Computed values

## underdense amorphous InGaZnO₄ of density 4.75 g/cm³, O atom (bonded to 2 In and 2 Zn; 2.98 Å from the defect) at an O vacancy (charge 0; the missing O was bonded to 2 In, 1 Ga and 1 Zn; nearest metals Ga at 2.0 Å, Zn at 2.5 Å, In at 2.6 Å, In at 2.9 Å and Zn at 3.3 Å)
r2SCAN results
remark: not checked against measurements; a learned potential made the glass; with the core hole its sign may differ
initial-state O 1s core-level binding energy shift relative to the O average in the defect-free film: 0.45 eV
initial-state ΔBE(O 1s) vs. the same atom without the defect: 0.31 eV